## argutite (GeO₂), point defect Y(Ge), charge 0, spin 1/2, about Cs symmetry, nucleus: Ge with 6 O at 1.83 to 1.96 Å, 1.96 Å from the atom with the most spin
HSE06 results
quadrupole coupling eQVzz/h of ⁷³Ge: 17.5 MHz
field-gradient asymmetry η: 0.80
net spin on the atom (in its Voronoi cell): -0.008 electrons
net s spin on the atom (in its PAW sphere): -0.002 electrons
net p spin on the atom (in its PAW sphere): -0.007 electrons
net d spin on the atom (in its PAW sphere): -0.002 electrons